{"formula": "bare Cu(111) versus amorphous HfO2 with 6.7 OH per nm²", "case": "initial uptake of tetrakis(tert-butoxo)hafnium after the inhibitor bis(dimethylamino)dimethylsilane (100 Pa; a full layer wherever it stays), precursor at 10 Pa", "xc": "transition-state theory on rev-vdW-DF2//r2SCAN+rVV10 (no better than guessing on published processes)", "remark": "this method missed its lab check on sticking probabilities; first steps on ideal surfaces, not a film's selectivity; one patch of a glass that a learned potential made; the limits are for a further step that takes 1 s or no time; this approach missed its lab check on selectivity; uptake on HfO2 is rough", "lower limit of log10 of the uptake rate on Cu(111) over that on HfO2 (250 °C)": 8.8, "lower limit of log10 of the uptake rate on Cu(111) over that on HfO2 (350 °C)": 5.9, "upper limit of log10 of the uptake rate on Cu(111) over that on HfO2 (250 °C)": 11.7, "upper limit of log10 of the uptake rate on Cu(111) over that on HfO2 (350 °C)": 10.2}